Computed values

Task: estimate the transition-state theory on optB88-vdW//r²SCAN+rVV10 result for the reaction SiH2(NEt2)2 → SiH(NEt2)2* + H* (SiH2(NEt2)2 = bis(diethylamino)silane) at a full inhibitor layer of aniline (bound by aniline → C6H6N* + ½ H2; 2.7 per nm²) on bare W(110) (1.48 nm² cell, gas at 10 Pa) (remark: not checked against measurements; from a constrained structure, not a true saddle; the top may be a constrained point on the way into the layer; with estimated vibrations).
Answer: Arrhenius activation energy of the reaction from the adsorbed state (250 °C) 0.63 eV, log10 of the rate constant of the reaction from the adsorbed state in s⁻¹ (250 °C) 6.2, log10 of the reverse rate constant in s⁻¹ (250 °C) 10.5 and log10 of the reaction probability per collision (250 °C) -3.9